Task: estimate the PBEsol result for Ga2AlP2As (I-4m2).
Answer: c13 58.30 GPa, c33 122.4 GPa, c44 60.14 GPa, νH 0.254, hardness (Vickers, empirical estimate) 7.128 GPa and isotropic aggregate VP 5.992 km s⁻¹

Q: What does PBEsol give for tungsten vanadium carbide (WVC2) (P-3m1)?
A: The c13 is 258.5 GPa, the c33 is 695.6 GPa, the c44 is 268.4 GPa, the direction-averaged Drude plasma frequency is 5.029 eV, the Drude plasma frequency for light polarized in the basal plane is 5.047 eV and the c-axis Drude plasma frequency is 4.991 eV.

Q: What does PBEsol give for CuPt-ordered GaInP2 (R3m)?
A: The c13 is 40.36 GPa, the c33 is 149.4 GPa, the c44 is 35.45 GPa, the νH is 0.272, the hardness (Vickers, empirical estimate) is 6.016 GPa and the isotropic aggregate VP is 5.307 km s⁻¹.

Task: estimate the PBEsol result for magnesium zinc oxide (Mg2ZnO3) (I4/mmm).
Answer: c13 112.4 GPa, c33 283.2 GPa, c44 121.0 GPa, νH 0.242, isotropic aggregate VP 8.063 km s⁻¹ and polycrystalline transverse sound velocity 4.704 km s⁻¹

Task: estimate the PBEsol result for wurtzite InP.
Answer: c13 36.57 GPa, c33 130.0 GPa, c44 26.52 GPa, νH 0.293, hardness (Vickers, empirical estimate) 4.823 GPa and isotropic aggregate VP 4.785 km s⁻¹
When InP (F-43m) is measured, the Poisson's ratio is 0.36. When InP (cubic, F-43m) is measured, the Knoop hardness is 535 kgf/mm² (298 K). When InP (zincblende, F-43m) is measured, the longitudinal speed of sound is 5.13 km/s (300 K).

Q: What does PBEsol give for AlB2-type NbB2 (P6/mmm) (at 4 GPa)?
A: The c13 is 209.0 GPa, the c33 is 486.4 GPa, the c44 is 251.7 GPa, the νH is 0.211, the isotropic aggregate VP is 9.399 km s⁻¹ and the polycrystalline transverse sound velocity is 5.691 km s⁻¹.

Q: What does PBEsol give for hafnium molybdenum nitride (HfMoN) (P3m1)?
A: The c13 is 150.1 GPa, the c33 is 443.1 GPa, the c44 is 103.7 GPa, the direction-averaged Drude plasma frequency is 4.580 eV, the Drude plasma frequency for light polarized in the basal plane is 4.466 eV and the c-axis Drude plasma frequency is 4.799 eV.

Q: What does r²SCAN give for WSiC2 (P3m1)?
A: The c13 is 124.8 GPa, the c33 is 497.9 GPa, the c44 is 82.47 GPa, the direction-averaged Drude plasma frequency is 3.853 eV, the Drude plasma frequency for light polarized in the basal plane is 3.836 eV and the c-axis Drude plasma frequency is 3.885 eV.